{"formula": "TiCuAl4", "sg": "P4/nmm", "case": "(100) facet, 4.0 Å film", "xc": "PBE", "density of states within about 0.2 eV of the Fermi energy [states/eV per atom]": 0.762}
{"formula": "TiRuNiAl", "sg": "P4mm", "case": "(110) facet, 10.7 Å film", "xc": "LDA", "density of states within about 0.2 eV of the Fermi energy [states/eV per atom]": 0.445}
{"formula": "SrAg2", "sg": "Imma", "case": "(110) facet, 8.2 Å film", "xc": "PBE", "density of states within about 0.2 eV of the Fermi energy [states/eV per atom]": 0.491}
{"formula": "MgHgS2", "sg": "P4/mmm", "case": "(110) facet, 13.6 Å film", "xc": "PBEsol", "density of states within about 0.2 eV of the Fermi energy [states/eV per atom]": 0.217}
{"formula": "TiMg", "sg": "Pm-3m", "case": "(110) facet, 11.8 Å film", "xc": "r2SCAN", "density of states within about 0.2 eV of the Fermi energy [states/eV per atom]": 1.377}
{"formula": "HfTiSi2", "sg": "R-3m", "case": "(11-20) facet, 3.8 Å film", "xc": "PBE", "density of states within about 0.2 eV of the Fermi energy [states/eV per atom]": 1.183}
{"formula": "Ni2TlS2", "case": "(101) film, about 7 Å thick", "xc": "PBE", "density of states within about 0.2 eV of the Fermi energy [states/eV per atom]": 0.921}
{"formula": "TiSi (titanium monosilicide)", "sg": "Fm-3m", "case": "(110) facet, 10.7 Å film", "xc": "PBE", "density of states within about 0.2 eV of the Fermi energy [states/eV per atom]": 0.759}